{"formula": "clean TiN(100)", "case": "etch step *Ti + *NH2 + HBr(g) → *Ti-Br + NH3(g) (HBr turning NH2 into NH3; once the site has reacted with 2 HBr), periodic surface cell, 1.16 nm² in area", "xc": "r²SCAN+rVV10", "interatomic Ti-Br distance in the activated complex (bond made by the reaction) [angstrom]": 2.80, "interatomic N-H distance in the activated complex (bond made by the reaction) [angstrom]": 1.82, "bromine-hydrogen distance in the transition-state geometry, for the bond that breaks [angstrom]": 1.50, "N-Ti distance at the transition state, a bond that the reaction breaks, shorter of two [angstrom]": 2.22, "r‡(N-Ti), longer of two cleaved bonds [angstrom]": 2.24, "lower bound on the imaginary frequency of the transition state [cm⁻¹]": 173}